[r2SCAN meta-GGA] InGaZnO₄ quenched into the amorphous state at 270 K ps⁻¹, O atom (bonded to 2 In and 1 Ga; 3.63 Å from the defect) at an O vacancy holding one H (charge +1; as H on metal; the missing O was bonded to 2 In and 2 Ga; nearest metals Ga at 1.8 Å, In at 2.1 Å, Ga at 2.3 Å, In at 2.5 Å and In at 3.6 Å) (remark: not checked against measurements; a learned potential made the glass; without the cell's charged background, about 0.2 eV higher per unit of positive charge; with the core hole its sign may differ): initial-state O 1s binding-energy shift (relative to its element's mean in the defect-free film) = 0.00 eV, initial-state O 1s binding-energy shift (relative to the same atom without the defect) = 0.11 eV
[G0W0@r2SCAN + r2SCAN relaxation energies] 3C-silicon carbide [F4̄3m], hafnium on the carbon site (remark: spin-orbit coupling matters here, and is left out; less sure for a partly filled d or f shell; a charge may not be stable; not converged with the cell's size; not checked against measurements): transition level above valence band (+2/+1) = 1.63 eV, transition level above valence band (+1/0) = 1.94 eV
[DD-PBE0] F interstitial in amorphous In-Ga-Zn-O (In:Ga:Zn = 5:1:6), fluoride site at q = -1, bond lengths F–Zn 1.98 and 2.29 Å, F–In 2.14 Å, E_F at the CBM, referenced to ½F₂ (remark: a learned potential made the glass; not checked against measurements; one site in one model): formation energy (charge -1) = -3.76 eV
[B2GP-PLYP-D3(BJ)//ωB97X-D3(BJ)] gas-phase dissociation WF5(NHMe) → WF5 + NHMe (remark: not checked against measurements): bond dissociation energy at 0 K = 3.43 eV
[PBE0-D3(BJ)//ωB97X-D3(BJ)] gas-phase abstraction Ru(dmbd)(CO)3 + Cl → Ru(CH3C(CH2)C(CH2)CH2)(CO)3 + HCl, dmbd: 2,3-dimethylbutadiene (remark: the same calculation in ωB97M-V missed its lab check on transition metals' reaction enthalpies): reaction enthalpy at 298 K = -47.2 kJ/mol
[r2SCAN+rVV10] free-standing (100) slab of antipolar orthorhombic (Pbca) Hf₀.₅Zr₀.₅O₂ with 7 cation layers, clean slab, Hf and Zr on alternating planes, indexed to a 10.0 × 5.2 × 5.1 Å bulk cell (remark: not checked against measurements): mean bond length of O bound to 2 cations (at the face with the lower vacuum level) = 1.98 Å, mean Bader charge of O bound to 2 cations (at the face with the lower vacuum level) = -1.23 e, mean bond length of O bound to 4 cations (at the face with the lower vacuum level) = 2.22 Å, mean Bader charge of O bound to 4 cations (at the face with the lower vacuum level) = -1.37 e
[a mean-field microkinetic model on r2SCAN+rVV10//rev-vdW-DF2 (worse than guessing on published processes)] thermally activated (plasma-free) ALD of WSi₂ on tetragonal WSi₂(112) with Si termination, exposures in the order WF₆, SiHCl₃, H₂, doses: 10 Pa for 2 s then 100 Pa for 10 s then 100 Pa for 10 s, with 5 s purges (remark: this model missed its lab check; some by-products' volatility is assumed; saturation is unsure, as dense layers rebuild the surface; no growth of WSi2; that may be false, as this functional puts deposition too far uphill): net Si growth per cycle (100 °C) = 0.00 atoms/nm², net W growth per cycle (100 °C) = 0.00 atoms/nm², net Si growth per cycle (300 °C) = 0.00 atoms/nm², net W growth per cycle (300 °C) = 0.00 atoms/nm², net Si growth per cycle (400 °C) = 0.00 atoms/nm², net W growth per cycle (400 °C) = 0.00 atoms/nm²
[RPBE//rev-vdW-DF2] BN/Ru(0001) (remark: the same calculation in rev-vdW-DF2 missed its lab check): formation energy (against BH3(g), NH3(g) and H2(g)) = -0.52 eV
[DFT-LDA] (In, Nb) co-doped monoclinic ZrO₂ (P21/c) with 12.5% In and 12.5% Nb on the cation sites, stress-free, Zr₂₄In₄Nb₄O₆₄ SQS supercell, one configuration: mean static permittivity (at fixed strain) = 20.8, lowest principal static permittivity (at fixed strain) = 16.6, middle principal static permittivity (at fixed strain) = 22.2, highest principal static permittivity (at fixed strain) = 23.6
[harmonic transition-state theory on RPBE//rev-vdW-DF2] reaction Mo(Cp)* + H* → Mo* + CpH* on Mo(321) (remark: the saddle is only one stage's, and another may be higher; DFT didn't follow the whole path): log10 of the forward rate constant in s⁻¹ (200 °C, per site at unit coverages) = -1.7, log10 of the forward rate constant in s⁻¹ (300 °C, per site at unit coverages) = 1.0, log10 of the forward rate constant in s⁻¹ (400 °C, per site at unit coverages) = 2.9, log10 of the backward rate constant in s⁻¹ (300 °C, per site at unit coverages) = 6.1
[DFT-LDA] hexagonal wurtzite Al₀.₇₅Sc₀.₂₅N with 4.17% anion-site As doping, stress-free, Al₃₆Sc₁₂N₄₆As₂ SQS supercell, one configuration (remark: the same calculation in r2SCAN+rVV10 missed its lab check): electromechanical coupling kt² = 13.8 %
[optB88-vdW//r2SCAN+rVV10] methylated a-SiO₂ representing SiOCH, with surface densities of 2.8 nm⁻² for Si-CH₃ and 1.4 nm⁻² for OH, reaction O-H* + SiH3Me → O-SiH2Me* + H2 (SiH3Me = methylsilane), 1.45 nm² periodic slab model (remark: not checked against measurements; one patch of a glass that a learned potential made; the slab may have a lower form): reaction energy (from the separated reactants to the adsorbed products) = -1.34 eV, reaction energy (from the separated reactants to the separated products) = -1.27 eV, desorption energy of the gaseous product = 0.07 eV
[ωB97M-V//ωB97X-D3(BJ)] dissociation of TaCl₅(CO)⁻ into TaCl₄(CO) and Cl⁻ in the gas phase (remark: not checked against measurements): dissociation energy at 0 K = 2.73 eV
[RPBE + transition-state theory with r2SCAN vibrations] CaAl₄ [I4/mmm], exactly stoichiometric (remark: the same calculation in r2SCAN missed its lab check on diffusion in compounds; a lower path may exist): Arrhenius activation energy at 300 °C of the net-transport (not tracer) diffusivity of Ca (along c) = 4.14 eV, log10 of the net-transport (not tracer) diffusivity of Ca in cm²/s at 100 °C (along c) = -52.1, log10 of the net-transport (not tracer) diffusivity of Ca in cm²/s at 300 °C (along c) = -32.8, log10 of the net-transport (not tracer) diffusivity of Ca in cm²/s at 400 °C (along c) = -27.4
[transition-state theory on rev-vdW-DF2//r2SCAN+rVV10] bare (100) face of TiN, reaction [C6H6N]* + Hf(NMe2)4 → NMe2* + [C6H6N]Hf(NMe2)3 (Hf(NMe2)4 = tetrakis(dimethylamido)hafnium) at a full inhibitor layer of aniline (bound by aniline → C6H6N* + ½ H2; 4.5 per nm²), in-plane cell area 1.78 nm², pressure of the gas 10 Pa (remark: not checked against measurements; from a constrained structure, not a true saddle; its electronic state is in doubt; with estimated vibrations): log10 of the rate constant of the reaction from the adsorbed state in s⁻¹ (250 °C) = -34.9
[HSE06 (relaxed in HSE06)] single hydrogen atom at an oxygen vacancy site in a-Ga₂O₃, site average (remark: a learned potential made the glass; not checked against measurements; the RPA puts such levels lower in energy): transition level below conduction band (+1/-1) = -0.03 eV, transition level below conduction band (+1/-1, after any downhill hop at each charge) = -0.09 eV
[LC-ωPBE-D3(BJ)/SMD//B3LYP-D4] Si–N bond rupture upon H₃PO₄ attack on the silicon nitride model compound Si(NH₂)₂F-NHSiH₃ in aqueous media, no further explicit waters, etchant at 1 mol/L, associative path (remark: this method missed its lab check): Gibbs energy of the reactant complex relative to the separated reactants (25 °C) = -9.8 kJ/mol, Gibbs energy of the first transition state relative to the separated reactants (Si-O forms, 25 °C) = -3.1 kJ/mol, Gibbs energy of the first intermediate relative to the separated reactants (adduct, 25 °C) = -49.7 kJ/mol, Gibbs energy of the second transition state relative to the separated reactants (H transfer, 25 °C) = -38.7 kJ/mol, Gibbs energy of the second intermediate relative to the separated reactants (adduct, 25 °C) = -59.7 kJ/mol, Gibbs energy of the third transition state relative to the separated reactants (Si-N breaks, 25 °C) = -21.6 kJ/mol
[ωB97M-V/C-PCM//B3LYP-D4] breaking of the germanium-germanium bond in GeH(GeH₃)(OH)-GeH₃ (a molecular model of germanium) by liquid water, neat H₂O, direct path not via an adduct, 3 added explicit H₂O (remark: this method missed its lab check; the change with temperature is unreliable; ωB97M-V's barriers for Ge and SiGe are far above those from measured etch rates): log10 of the Eyring rate per bond in s⁻¹ (80 °C, in pure water) = -10.7, log10 of the Eyring rate per bond in s⁻¹ (160 °C, in pure water) = -7.8
[optB88-vdW//r2SCAN+rVV10] clean W(110), reaction MoCl5 → MoCl4* + Cl* at a full inhibitor layer of 1,3-diisopropylimidazol-2-ylidene (bound by IiPr → C9H15N2* + ½ H2; 1.3 per nm²), less one molecule per cell,, 1.48 nm² periodic slab model (remark: not checked against measurements): reaction energy (from the separated reactants to the adsorbed products) = -6.32 eV
[r2SCAN meta-GGA] alpha-titanium, tin at a substitutional site (remark: the same calculation in PBEsol missed its lab check): relaxation volume = 3.4 Å³, slope of the formation energy with tensile biaxial strain in the (001) plane = -1 meV/%, slope of the formation energy with tensile strain under uniaxial stress along [100] = 0 meV/%
[r2SCAN+rVV10] freestanding (1̄01)-oriented monoclinic ZrO₂ (P21/c) thin film with a thickness of 8 cation layers, F substituted for O at 2 F per O, 3 O replaced per 35 Å² on each face (remark: not checked against measurements; the k-mesh can miss a band edge): electron affinity (from the bulk band edge, mean of both faces) = 4.23 eV
[HSE06 hybrid DFT] O vacancy close to the interface of polar 4H-SiC surfaces with nitrided SiO₂, in a-SiO₂ at a distance of 5.4 Å from interface 2, where the 4H-SiC (0001̄) C face meets nitrided SiO₂, at a position bonded to 2 Si (remark: one site in one model; a lower state of another sort isn't counted; not converged with the cell's size; this method missed its lab check): effective correlation energy U (charge +1) = -0.55 eV
[transition-state theory on rev-vdW-DF2//r2SCAN+rVV10] β-Si3N4(0001) with 6.0 OH and 6.0 NH per nm², MoO2Cl2 adsorbed on a full inhibitor layer of bis(dimethylamino)dimethylsilane (bound by SiMe2(NMe2)2 + H* → SiC4H12N* + C2H7N; 2.0 per nm²), 1.50 nm² cell, gas at 10 Pa (remark: not checked against measurements; the slab has a lower form; with estimated vibrations): log10 of the equilibrium fractional coverage by the intact molecule, ignoring reactions (400 °C) = -10.5
[PBE0-D3(BJ)//ωB97X-D3(BJ)] gas-phase dissociative ionization e⁻ + AcOEt → OAc + C2H5⁺ + 2 e⁻, parent molecule: ethyl acetate: thermochemical threshold energy at 0 K = 11.72 eV
[LC-ωPBE-D3(BJ)/SMD//B3LYP-D4] the aqueous cleavage of the Si-N bond of Si(NH2)3-NHSiH3 (a cluster model of silicon nitride) by HF with acetic acid, 3 further explicit waters, etchant at 1 mol/L, its parts already together, associative path (remark: this method missed its lab check; the change with temperature is unreliable; probably overstates the barrier, as another protonated group would leave first; ωB97M-V's Si-N barriers are far below those from measured etch rates): log10 of the Eyring rate per bond in s⁻¹ (80 °C, 1 mol/L of preassociated etchant) = 7.6
[r2SCAN meta-GGA] amorphous phase of In-Ga-Zn-O with 4:2:3 cation stoichiometry, In atom (bonded to 5 O; 3.78 Å from the defect) at interstitial H (charge +1; as a hydroxyl; nearest metals Zn at 2.5 Å, In at 2.6 Å, Ga at 2.6 Å, In at 3.3 Å and Ga at 3.4 Å) (remark: not checked against measurements; a learned potential made the glass; includes a lasting rearrangement of the glass; without the cell's charged background, about 0.2 eV higher per unit of positive charge; with the core hole its sign may differ): initial-state In 1s binding-energy shift (relative to its element's mean in the defect-free film) = 0.13 eV, initial-state In 1s binding-energy shift (relative to the same atom without the defect) = -0.07 eV
[B2GP-PLYP-D3(BJ)//ωB97X-D3(BJ)] electron-induced loss of a singly charged fluorine cation from gas-phase AlOF leaving neutral AlO and 2 free electrons (remark: not checked against measurements): thermochemical threshold energy at 0 K = 23.44 eV
[r2SCAN+rVV10] cluster of 5 Ir atoms on a MoSe₂ monolayer, lowest-lying isomer found, unreacted with the support (remark: this method missed its lab check; rests on an intact structure that is metastable against reacting with the surface): binding energy per atom against isolated adatoms (positive if bound) = 1.65 eV, energy to detach one atom as an isolated adatom = 2.82 eV, energy to split into adsorbed clusters of 3 and 2 atoms = 4.10 eV
[r2SCAN meta-GGA] wurtzite aluminum nitride [P6₃mc], sulfur diffusing interstitially, path: the lowest for long-range travel within one plane, charge -2 (remark: depends on the cell's size; a rival form or path lies close; not checked against measurements): migration barrier at a hydrostatic volume change of -1.5% = 1.309 eV, migration barrier at a hydrostatic volume change of +1.5% = 1.067 eV, migration barrier at -2% biaxial strain in the (001) plane = 0.883 eV, migration barrier at +2% biaxial strain in the (001) plane = 1.408 eV, migration barrier at -1% strain under uniaxial stress along [100] in the most favourable orientation = 1.112 eV, migration barrier at +1% strain under uniaxial stress along [100] in the most favourable orientation = 1.222 eV
[LC-ωPBE-D3(BJ)/SMD//B3LYP-D4 with no outer waters] aqueous conversion of [WO2(HPO4)(OH)2(H2O)]²⁻ (distorted octahedral, singlet, ligand bound by 1 phosphoryl O, protonated at phosphoryl O) to [WO3(H2PO4)(OH)]²⁻ (trigonal bipyramidal, singlet, ligand bound by 1 phosphoryl O, protonated at phosphoryl O ×2), balanced by liquid water; ligand, in any protonation state: phosphate (remark: not checked against measurements): standard Gibbs energy change at 25 °C = 0.1 kJ/mol
[r2SCAN meta-GGA] S at the coincidence interface of Cu(111) with N-terminated wurtzite AlN(000-1), substituting on the most open Cu site, one solute atom per 0.72 nm², matched at 13:9 surface cells, rotated by 13.9°, AlN strained by -2.2% and -2.2% (remark: not checked against measurements; an idealized interface, with no sites tried inside the AlN): segregation energy from a substitutional site in bulk Cu (negative if bound) = -0.47 eV
[r2SCAN+rVV10 with HSE06 band edges] ordered In₀.₇₅Al₀.₂₅As [P4̄3m], boron on the arsenic site, chemically ordered alloy (remark: spin-orbit coupling matters here, and is left out): transition level above valence band (-1/-2) = 0.48 eV, transition level below conduction band (-1/-2) = 0.55 eV